First-principles data

[r2SCAN+D3(BJ)] S1 Sb1 (P-3m1), point defect Sn_Sb (site 2 of 3), 1/24 substitution (remark: doubtful: it includes the strain energy of another functional's geometry): substitution energy E_sub = -0.47 eV